* a free-standing (101) film of 8 cation layers cut from polar orthorhombic (Pca21) Hf0.5Zr0.5O2, polar axis c, Hf and Zr in alternate planes, with 2 × (O replaced by 2 F) on each face per 37 Å² cell: one-shot HSE06 on r2SCAN+rVV10 orbitals and geometries (remark: not checked against measurements; it may have no barrier to the lower form; only metastable) change in ionisation energy from the bare film (from the bulk band edge, mean of both faces) 2.19 eV
* a free-standing (-101) film of 8 cation layers cut from monoclinic (P21/c) HfO2, with 1 HCl taken up on each face per 35 Å² cell: one-shot HSE06 on r2SCAN+rVV10 orbitals and geometries (remark: not checked against measurements; sensitive to the arrangement of H) change in ionisation energy from the bare film (from the bulk band edge, mean of both faces) 1.09 eV